Crystal, Symmetry, Theory, Lightness (L*), CIELAB red-green coordinate a*, b* value, C*
La2RuZn, Amm2, DFT-r2SCAN, 79, 1, -1, 2
Sr3Ca4Mg, P4/mmm, DFT-r2SCAN, 89, -2, 12, 13
Hf6AuSb2, P-62m, DFT-r2SCAN, 77, 0.00, 3, 3
La2AlSn8, P4/mmm, DFT-r2SCAN, 88, -1, 4, 4